Compound & Symmetry & Method & Field gradient Vzz (Pt) [×10²¹ V/m²] & Field gradient's asymmetry (Pt) \\
\hline
CoPd$_{6}$Pt & C2/m & r²SCAN & -2.36 & 0.85 \\